Task: estimate the LDA result for Sr/Ta co-doped tetragonal HfO2 (P42/nmc) with 3.12% Sr and 6.25% Ta on the cation sites (relaxed lattice parameters and positions (zero stress), one Hf29Ta2SrO64 SQS, no configurational averaging) (remark: not checked against measurements; the tetragonal cell is distorted, and is tetragonal only on average).
Answer: calculated band gap (counting any defect levels) 3.75 eV

Task: estimate the HSE06 on r²SCAN+rVV10 geometries result for the polar Pca2₁ phase of ZrO2 with 6.25 cat.% Ce ((001) film, biaxial strain ε = +3%, one Zr30Ce2O64 quasirandom cell, lowest-lying unconstrained +P to −P path found, 32 f.u.).
Answer: calculated band gap (at the transition state) 3.86 eV

Q: What does r²SCAN+rVV10 give for layered hexagonal (held flat) Al0.67Sc0.33N with Ca on 8.33% of the cation sites and Si on 8.33% of the cation sites (stress-free, one quasi-random Al24Sc16Si4Ca4N48 cell) (remark: the same calculation in HSE06 missed its lab check)?
A: The calculated band gap (counting any defect levels) is 1.76 eV.

Q: What does LDA give for a perovskite BaTiO3/BaZrO3 (110) superlattice (period: 1 + 1 cation planes, stress: zero, space group: P4mm) (remark: not checked against measurements)?
A: The calculated band gap is 2.41 eV.

Task: estimate the HSE06 on r²SCAN+rVV10 geometries result for Hf0.5Zr0.5O2 (polar orthorhombic Pca2₁) doped with Ba on 3.12% of the cation sublattice and charge-balanced by vacancies on 1.56% of O sites ((001) film, biaxial strain ε = +2%, one Zr16Hf15BaO63 quasirandom cell, lowest-lying unconstrained +P to −P path found, 32 f.u.).
Answer: calculated band gap (at the transition state) 5.16 eV

Task: estimate the HSE06 on r²SCAN+rVV10 geometries result for layer-ordered wurtzite AlN with all dopants in every second basal plane (Mg on 12.5% and Zr on 12.5% of all cation sites) (no applied stress, Al36Mg6Zr6N48 supercell, polarity inversion in 48 f.u. via the lowest-energy unconstrained route found).
Answer: calculated band gap (at the transition state) 3.30 eV

Q: What does DD-PBE0 on r²SCAN+rVV10 geometries give for perovskite SrZrO3 with 1 Si for Zr in 8 formula units (stress-free, space group R-3) (remark: not checked against measurements)?
A: The calculated band gap is 5.57 eV.